Computed values

We ran RS-DDH+SOC on a neutral Se vacancy (site 4 of 4) in ZnIn3AsSe4 [P1] (36-atom cell) and found that its computed max. energy gap near EF is 1.897 eV and its computed HOMO-LUMO gap is 1.897 eV.